DFT results

We ran DFT-PBE on tetragonal CdV₂O₄ and found that its ΔE_f is -1.89 eV/atom.

When orthorhombic LaCo₂AsN (#63) is calculated with DFT-r2SCAN, the ΔE_f is -0.74 eV/atom.

We ran DFT-r2SCAN on tetragonal Ti₅Nb₇Cu₂ (#99) and found that its ΔE_f is 0.01 eV/atom.

We ran r²SCAN+rVV10 on trigonal Sc₂OCl (#156) and found that its ΔE_f is -2.42 eV/atom.

When trigonal ordered Cs₀.₅K₀.₅I₀.₅Br₀.₅ (#156) is calculated with DFT-PBE, the ΔE_f is -1.59 eV/atom.

We ran r²SCAN+rVV10 on rhombohedral Sb₂As₂Te₃ (#166) and found that its ΔE_f is 0.04 eV/atom.

We ran DFT-PBE on hexagonal UAlSi (#191) and found that its ΔE_f is -0.11 eV/atom.

We ran r²SCAN+rVV10 on rhombohedral Y₂CI₂ (#166) and found that its ΔE_f is -1.21 eV/atom.

When monoclinic MnV₂O₆ is calculated with DFT-r2SCAN, the ΔE_f is -2.46 eV/atom. When it is measured, the formation enthalpy is -477.9 kcal/mol (298 K, calorimetry).

We ran DFT-PBE on orthorhombic LaGeTe (#62) and found that its ΔE_f is -1.02 eV/atom.

We ran DFT-PBE on orthorhombic Cr₃NiAs₄ (#51) and found that its ΔE_f is -0.18 eV/atom.

We ran r²SCAN+U on smithsonite (ZnCO₃) (#167) and found that its ΔE_f is -1.66 eV/atom. Measurements on it find a formation enthalpy of -812.78 kJ/mol (smithsonite, 298 K).

We ran DFT-r2SCAN on Ir2Sn3Bi3 (R-3) and found that its ΔE_f is -0.04 eV/atom.

When orthorhombic ZrO₂ (#63) is calculated with DFT-PBE, the ΔE_f is -3.22 eV/atom. In experiments on ZrO2 (phase not stated), the formation enthalpy is -1097 kJ/mol (298 K).

When trigonal Zr₂SnSe₆ (#162) is calculated with r²SCAN+rVV10, the ΔE_f is -1.13 eV/atom.

We ran DFT-PBE on Fe₂AlO₄ spinel (#227) and found that its ΔE_f is -1.74 eV/atom.